First-principles data

alpha-Zr (space group P63/mmc) was studied in vdW-DF2, where its D(E) averaged from about 0.2 eV below to about 0.2 eV above EF equals 1.066 states/eV per atom.